First-principles data

MACE-MPA-0+D3(BJ) (machine-learned potential) run on monoclinic HgCd4Se5 (Cm, monoclinic) finished: formation energy = -0.50 eV/atom
PET-MAD-S 1.6 (machine-learned potential) run on trigonal Zn5MgS3Se3 (P3m1, trigonal) finished: C44 = 24.01 GPa, Poisson's ratio (Hill) = 0.307, longitudinal acoustic velocity (polycrystalline average) = 4.850 km s⁻¹, polycrystalline shear wave velocity = 2.561 km s⁻¹, Debye temperature from elastic wave velocities = 305.7 K
r²SCAN run on LuCrO3 (R-3c) finished: magnetization M = 0.00 Bohr magnetons per atom
revPBE run on monoclinic SnGeSb4Se8 (P2/m, monoclinic) finished: formation energy = -0.09 eV/atom
r²SCAN+rVV10 run on tetragonal copper gallium sulfide (P4/mmm, tetragonal), ε_[001] = -2.4%, uniaxial finished: lowest optical phonon frequency at Γ (imaginary shown as negative) = -38.88 cm-1
GGA-PBE run on RuNiAgAl2 (I4mm) finished: cell parameter a = 3.151 Å, c lattice constant = 14.40 Å, mass per unit volume = 7.467 g/cc, average nearest-neighbor distance = 2.523 Å
PW91 run on hcp cobalt finished: near-Fermi-level density of states (DOS, window half-width ≈ 0.2 eV) = 0.833 states/eV per atom, Fermi velocity averaged over the Fermi surface = 3.803 10⁵ m/s, degree of spin polarisation around EF = -60.76 %, largest on-site spin moment = 1.627 μB; vs experiment: ordered moment = 1.72 μB (for Co, 0 K, neutron diffraction)
GGA-PBE run on cubic yttrium scandate (Pm-3m, cubic) finished: mass per unit volume = 4.655 g/cc, average nearest-neighbor distance = 2.175 Å, cell parameter a = 4.018 Å, shortest interatomic distance involving Sc = 2.009 Å; vs experiment: YScO3 (perovskite, Pnma): density = 4.931 g/cm³ (from unit-cell volume)